Computed values

LAK on r2SCAN geometries gives an O atom (bonded to 2 In, 1 Ga and 1 Zn; 3.08 Å from the defect) at an O vacancy with one H 3.7 Å away (charge -1; as H on metal; the missing O was bonded to 4 In; the metals nearest to the vacant site are Ga at 1.7 Å, In at 1.7 Å, In at 1.8 Å, In at 3.2 Å and Zn at 3.6 Å) in amorphous InGaZnO_x (In/Ga/Zn molar ratio 4/1/1) (remark: such values missed their lab check; a learned potential made the glass; it may ionize in a larger cell; metals trap two of the electrons, and in HSE06 such forms are almost never as stable as charge +1; the sign means little, as η is near 1) an oxygen-17 quadrupolar coupling C_Q of 1.18 MHz. r2SCAN + transition-state theory gives interstitial H in amorphous In-Nb oxide (In:Nb = 5:1) (mean over sites) (remark: a learned potential made the glass; not checked against measurements; only 4 of 12 sites gave a value; in r2SCAN it would probably ionise first at some sites) an order of magnitude (log10) of the per-second rate of the lowest-barrier hop from H on metal to hydroxyl at 100 °C, charge -1 of 1.3, an order of magnitude (log10) of the per-second rate of the lowest-barrier hop from H on metal to hydroxyl at 250 °C, charge -1 of 4.7 and an order of magnitude (log10) of the per-second rate of the lowest-barrier hop from H on metal to hydroxyl at 400 °C, charge -1 of 6.7. DFT-r2SCAN gives an In atom (bonded to 5 O; to 6 O without the defect; 2.33 Å from the defect) at an O vacancy holding two H (charge +2; as one H on metal and a hydroxyl; the missing O was bonded to 2 In and 2 Ga; nearest metals Ga at 1.7 Å, In at 2.3 Å, In at 2.4 Å, Ga at 2.6 Å and In at 3.5 Å) in amorphous InGaZnO_x (In/Ga/Zn molar ratio 3/2/1) (remark: not checked against measurements; a learned potential made the glass; without the cell's charged background, about 0.2 eV higher per unit of positive charge; with the core hole its sign may differ) an In 1s BE shift (initial state only) vs. mean In BE of the defect-free film of 0.41 eV and an In 1s binding energy shift in the initial-state approximation, relative to the same atom without the defect of 0.35 eV. HSE06 on r2SCAN geometries predicts that a PKA on the Mo sublattice of Mo1 S2 (2H, PKA with 6 S neighbours, 150 atoms, T = 0 K, r2SCAN+rVV10 lattice, direction [0.69 0.31 -1 -0.51], 31° from the closest bond vector, passing 1.2 Å from the S atom 2.1 Å ahead, one run with E$_{PKA}$ = 22.6 eV) (remark: not checked against measurements) has an E$_{stored}$ (relaxed defect configuration) of 9.20 eV.